DFT results

Task: estimate the transition-state theory on r2SCAN+rVV10 result for the reaction [C6H13S]* + Mo(CO)6 → [C6H13S]Mo(CO)5* + CO at a full inhibitor layer of hexanethiol (bound by HexSH → C6H13S* + ½ H2; 5.9 per nm²) on bare Mo(110) (1.54 nm² cell, gas at 10 Pa) (remark: not checked against measurements; from a constrained structure, not a true saddle; the top may be a constrained point on the way into the layer; with estimated vibrations).
Answer: log10 of the forward prefactor in s⁻¹ at 250 °C, with the adsorbed state as the initial state 9.4 and log10(k/s⁻¹) from the adsorbed state at 250 °C -45.5

Task: estimate the transition-state theory on r2SCAN+rVV10 result for the reaction Ru(tmm)(CO)3 → Ru(tmm)(CO)2* + CO (Ru(tmm)(CO)3 = tricarbonyl(trimethylenemethane)ruthenium) at a full inhibitor layer of bis(dimethylamino)dimethylsilane (bound by SiMe2(NMe2)2 + H* → SiC4H12N* + C2H7N; 2.0 per nm²), less one molecule per cell, on amorphous MoO3 with 4.1 OH per nm² (a model of molybdenum's native oxide) (1.46 nm² cell, gas at 10 Pa) (remark: not checked against measurements; an unconfirmed saddle; one patch of a glass that a learned potential made; with estimated vibrations).
Answer: log10 of the forward prefactor in s⁻¹ at 250 °C, with the adsorbed state as the initial state 14.0 and log10(k/s⁻¹) from the adsorbed state at 250 °C -3.7

Q: What does transition-state theory on r2SCAN+rVV10 give for the reaction MoO2(acac)2 → MoO(acac)2* + O* (MoO2(acac)2 = bis(acetylacetonato)dioxomolybdenum) at a full inhibitor layer of butanethiol (bound by BuSH → C4H9S* + ½ H2; 6.1 per nm²), less one molecule per cell, on clean tungsten (110) surface (surface cell area 1.48 nm², p = 10 Pa) (remark: not checked against measurements; from a constrained structure, not a true saddle; the inhibitors move aside, over an unknown barrier; the reference layer relaxed to a lower form; the top may be a constrained point on the way into the layer; with estimated vibrations)?
A: The log10 of the forward prefactor in s⁻¹ at 250 °C, with the adsorbed state as the initial state is 12.1 and the log10(k/s⁻¹) from the adsorbed state at 250 °C is -19.0.

Task: estimate the transition-state theory on r2SCAN+rVV10 result for the reaction Ru(tmm)(CO)3 → Ru(tmm)(CO)2* + CO* (Ru(tmm)(CO)3 = tricarbonyl(trimethylenemethane)ruthenium) at a full inhibitor layer of 1,2-ethanedithiol (bound by ethanedithiol → C2H5S2* + ½ H2; 3.4 per nm²), less one molecule per cell, on bare TiN(100) (1.78 nm² cell, gas at 10 Pa) (remark: not checked against measurements; from a constrained structure, not a true saddle; its electronic state is in doubt; the reference layer relaxed to a lower form; the top may be a constrained point on the way into the layer; with estimated vibrations).
Answer: log10 of the forward prefactor in s⁻¹ at 250 °C, with the adsorbed state as the initial state 13.1 and log10(k/s⁻¹) from the adsorbed state at 250 °C 1.1

Task: estimate the transition-state theory on r2SCAN+rVV10 result for the reaction Ru(C5H5)Et(CO)2* + H2 → RuH(C5H5)(CO)2* + C2H6 on amorphous Si3N4 with 4.3 NH2 and 4.3 NH per nm², carrying the product of RuCpEt(CO)2 → RuC9H10O2* (with new covalent bonds) (surface cell area 1.16 nm², p = 10 Pa) (remark: not checked against measurements; a higher saddle may lie on the way; an approximate top, which may be no true saddle; its edge-sharing tetrahedra may be unusually reactive; one patch of a glass that a learned potential made; the adsorbed and transition states count from slightly different forms of the surface; the reference surface relaxed to a lower form; the slab has a lower form; with estimated vibrations).
Answer: log10 of the forward prefactor in s⁻¹ at 250 °C, with the adsorbed state as the initial state 10.5 and log10(k/s⁻¹) from the adsorbed state at 250 °C -7.3

Q: What does transition-state theory on r2SCAN+rVV10 give for the reaction HfCl4 → HfCl3* + Cl* at a full inhibitor layer of 1-hexyne (bound by BuCCH + OH* → C6H9* + H2O; 5.0 per nm²), less one molecule per cell, on amorphous HfO$_2$ with 6.7 OH/nm² (surface cell area 1.19 nm², p = 10 Pa) (remark: not checked against measurements; from a constrained structure, not a true saddle; one patch of a glass that a learned potential made; the top may be a constrained point on the way into the layer; with estimated vibrations)?
A: The log10 of the forward prefactor in s⁻¹ at 250 °C, with the adsorbed state as the initial state is 12.1 and the log10(k/s⁻¹) from the adsorbed state at 250 °C is 8.2.

Q: What does transition-state theory on r2SCAN+rVV10 give for the reaction MoO2Cl2 → MoO2Cl* + Cl* (opening one of the surface's Si-Ge bonds) on Si-OH/Ge-H-terminated Si$_{0.5}$Ge$_{0.5}$(100), every dimer having OH on its Si and H on its Ge, on alternate sides of the row (surface cell area 1.22 nm², p = 10 Pa) (remark: this method missed its lab check on sticking probabilities; a lower, reacted state exists; one random arrangement of the alloy; other bonds change too; with estimated vibrations)?
A: The log10 of the forward prefactor in s⁻¹ at 250 °C, with the adsorbed state as the initial state is 12.7 and the log10(k/s⁻¹) from the adsorbed state at 250 °C is 5.8.

Task: estimate the transition-state theory on r2SCAN+rVV10 result for the reaction Hf(MeCp)2Me(OMe) → Hf(MeCp)2(OMe)* + Me* (Hf(MeCp)2Me(OMe) = methoxo(methyl)bis(methylcyclopentadienyl)hafnium) on Ru(0001), with a full layer of H in fcc hollows (1.01 nm² cell, gas at 10 Pa) (remark: this method missed its lab check on sticking probabilities; another reaction may be faster; crowded by its periodic images; from a constrained structure, not a true saddle; with estimated vibrations).
Answer: log10 of the forward prefactor in s⁻¹ at 250 °C, with the adsorbed state as the initial state 12.8 and log10(k/s⁻¹) from the adsorbed state at 250 °C 4.9

Task: estimate the transition-state theory on r2SCAN+rVV10 result for the reaction [C6H5N]H* + Ta(NMe2)5 → [C6H5N]Ta(NMe2)4* + HNMe2 (Ta(NMe2)5 = pentakis(dimethylamido)tantalum) at a full inhibitor layer of aniline (bound by aniline → C6H6N* + ½ H2; 5.4 per nm²) on clean copper (111) surface (surface cell area 1.48 nm², p = 10 Pa) (remark: not checked against measurements; a lower path may exist; an inhibitor lifts off the surface, over an unknown barrier; from a constrained structure, not a true saddle; includes a rearrangement of the surface; its electronic state is in doubt; with estimated vibrations).
Answer: log10 of the forward prefactor in s⁻¹ at 250 °C, with the adsorbed state as the initial state 14.1 and log10(k/s⁻¹) from the adsorbed state at 250 °C -61.8

Q: What does transition-state theory on r2SCAN+rVV10 give for the reaction [C4H9O3P]* + Ru(tmm)(CO)3 → [C4H9O3P]Ru(tmm)(CO)2* + CO (Ru(tmm)(CO)3 = tricarbonyl(trimethylenemethane)ruthenium) at a full inhibitor layer of butylphosphonic acid (bound by BuPO3H2 → PC4H10O3* + H*; 2.8 per nm²), less one molecule per cell, on wurtzite CoO(0001) with 5.7 bridging OH per nm² (a model of native cobalt oxide) (surface cell area 1.40 nm², p = 10 Pa) (remark: not checked against measurements; an unconfirmed saddle; with estimated vibrations)?
A: The log10 of the forward prefactor in s⁻¹ at 250 °C, with the adsorbed state as the initial state is 13.3 and the log10(k/s⁻¹) from the adsorbed state at 250 °C is -6.1.

Q: What does transition-state theory on r2SCAN+rVV10 give for the reaction Ru(acac)2(CO)2 → Ru(acac)2(CO)* + CO (Ru(acac)2(CO)2 = bis(acetylacetonato)dicarbonylruthenium) on amorphous Al$_2$O$_3$ with 7.2 OH/nm² (surface cell area 2.22 nm², p = 10 Pa) (remark: this method missed its lab check on sticking probabilities; a higher saddle may lie on the way; an unconfirmed saddle; an upper limit; one patch of a glass that a learned potential made; the slab has a lower form; with estimated vibrations)?
A: The log10 of the forward prefactor in s⁻¹ at 250 °C, with the adsorbed state as the initial state is 13.9 and the log10(k/s⁻¹) from the adsorbed state at 250 °C is -6.1.